DFT results

With r2SCAN+rVV10, we obtain for the (001) face of Ir3ThNaSi3 (P4/nmm, no. 129) a surface energy σ of 0.40 J/m².

Calculations on Ba2La5As3S4 (R3m) with DFT-r2SCAN yield a volume of 29.3 A^3/atom.

Calculations on the (11-20) face of Ga2Ni3GeSi3 (P3m1, no. 156) (no spin) with DFT-r2SCAN yield an electron work function of 4.72 eV.

With DFT-r2SCAN, we obtain for the (11-20) face of SnCo (P6/mmm, no. 191) an electron work function of 4.09 eV.

Calculations on the (101) face of tetragonal scheelite bismuth vanadate with r2SCAN+U yield a surface energy σ of 0.43 J/m².

With G0W0 from r2SCAN, we obtain for rhombohedral Sb2Te3 (R-3m) a computed G₀W₀ gap of 0.50 eV. In the lab, it shows a band gap of 0.3 eV (rhombohedral).

Calculations on VAcO3 (C2/c, no. 15) with DFT-HSE06 yield a volume of 12.5 A^3/atom.

Calculations on YAl3V4O16 (R-3) (no spin) with r2SCAN+rVV10 yield a ρ_calc of 3.64 g/cc and a cohesion energy of 6.20 eV per atom.

Calculations on Ta2SiTe2Se2 (P2_1/c, no. 14) with r2SCAN+rVV10 yield a ρ_calc of 7.79 g/cc, a formation energy ΔEcp relative to the most competing phases of 26 meV per atom and a cohesion energy of 5.13 eV per atom.

With r2SCAN+rVV10, we obtain for the (11-2) face of Ba2SiTe4 (P2_1/m, no. 11) a surface energy σ of 0.41 J/m².

With DFT-HSE06, we obtain for La2UO6 (Fddd) a total magnetic moment per atom of 0.00 μ_B/atom.

With DFT-r2SCAN, we obtain for Co2OsGe4Te2 (Pc) a ρ_calc of 8.61 g/cc, a cohesion energy of 4.19 eV per atom and a density of states at the Fermi level of 0.04 per eV per atom.

Calculations on BaSc2ZrS6 (C2/m) with r2SCAN+rVV10 yield a total magnetic moment per atom of 0.00 μ_B/atom.

Calculations on YAH (yttrium orthoaluminate) with r2SCAN+U, at the ground state's structure yield an estimated EC − E_5d(Ce³⁺) of 0.05 eV.

With DFT-r2SCAN, we obtain for CoTiPo (F-43m, no. 216) a ρ_calc of 9.33 g/cc, a formation energy ΔEcp relative to the most competing phases of 406 meV per atom, a cohesion energy of 3.87 eV per atom and a density of states at the Fermi level of 0.34 per eV per atom.

With r2SCAN+U, we obtain for MoPtO4 (P4/n, no. 85) a formation energy per atom of -1.37 eV per atom.

With DFT-r2SCAN, we obtain for the (210) surface of ZnH(OH) (P213) a surface energy σ of 0.25 J/m².

With HSE06+D3, we obtain for SnKP (R3m, no. 160) a computed direct gap Eg^dir of 1.85 eV and a ρ_calc of 3.77 g/cc.

With DFT-r2SCAN, we obtain for Os5W2SiB2 (P4/mbm, no. 127) a shear modulus of 190 GPa and an elastic modulus of 487 GPa.

With DFT-r2SCAN, we obtain for holmium tetraboride (HoB4) (P4/mbm, no. 127) a ρ_calc of 6.92 g/cc, a formation energy ΔEcp relative to the most competing phases of -128 meV per atom and a density of states at the Fermi level of 0.10 per eV per atom. In experiments on it, the density is 6.87 g/cm³ (X-ray lattice parameters).

With DFT-r2SCAN, we obtain for the (001) face of Al4RhRa (Cmcm, no. 63) a surface energy σ of 0.25 J/m².

With DFT-r2SCAN, we obtain for Ti3MnN4 (P4/mmm, no. 123) a highest magnetic moment on any atom of 3.44 μ_B, a spontaneous magnetization of 0.00 T, a magnitude of the spin polarisation of the Fermi-level density of states of 0.00 % and an energy change from FM to the most stable non-FM ordering of -117 meV per magnetic atom.

With DFT-r2SCAN, we obtain for CaSc4Al6O16 (C2/m) a volume of 11.6 A^3/atom.

Calculations on MgBaGe (P4/nmm, no. 129) (elements: metals) with DFT-r2SCAN yield a minimum anti-site pair energy of 2.98 eV.

Calculations on Nb3Ru7O20 (Cmm2, no. 35) with DFT-r2SCAN (remark: the magnetic order is undecided) yield a highest magnetic moment on any atom of 0.76 μ_B, a spontaneous magnetization of 0.14 T and a magnitude of the spin polarisation of the Fermi-level density of states of 62 %.

With DFT-PBEsol, we obtain for NiVB3 (Cmcm, no. 63) a bulk modulus B of 292 GPa.

Calculations on the (11-20) face of CdSr3NaAsS3 (R3m, no. 160) with DFT-r2SCAN yield a surface energy σ of 0.78 J/m².

Calculations on CoPt3As8 (R-3) with DFT-r2SCAN yield a total magnetic moment per atom of 0.00 μ_B/atom.

Calculations on Au2Pt (P-3m1, no. 164) with r2SCAN+D4 yield a ρ_calc of 19.76 g/cc, a formation energy ΔEcp relative to the most competing phases of 10 meV per atom and a density of states at the Fermi level of 0.40 per eV per atom.

With r2SCAN+U, we obtain for ScFeCa2O6 (P2_1/c, no. 14) a total magnetic moment per atom of 0.00 μ_B/atom.

With r2SCAN+D4, we obtain for the (01-11) face of Sb8Te (P-3m1, no. 164) a surface energy σ of 0.39 J/m².

Calculations on the (010) face of IrY3O (Cmcm, no. 63) with DFT-r2SCAN yield an electron work function of 3.12 eV.